Calculated properties

Substitutional beryllium on the silicon site next to substitutional titanium on the silicon site (Be_Si–Ti_Si) in 4H-SiC (4H polytype, charge -1, spin 1/2, on the hexagonal site of Si and the quasi-cubic site of Si, about C1 symmetry, nucleus: C with 4 Si at 1.89 to 1.90 Å, 2.96 Å from the atom with the most spin) was studied in DD-PBE0 on HSE06 geometries, where its A_iso(¹³C) equals 10.1 MHz, its ¹³C anisotropic hyperfine parameter b (A∥ = a + 2b) equals 6.61 MHz and its net unpaired spin inside the atomic Voronoi polyhedron equals 0.058 electrons.